Crystal	Case	Functional	Remark	Energy of the solute at its most stable segregation site minus that at an interstitial site in bulk Al3Sc [eV]
interstitial boron at the coincidence boundary between Al3Sc(111) and the N-terminated (0001) surface of WC-type TaN	0.87 nm² of interface per solute atom, surface cell ratio 1:4, relative rotation 0°, residual TaN strain -1.6% / -1.6%	DFT-PBEsol	not checked against measurements; an idealized interface, with no sites tried inside the TaN	-0.01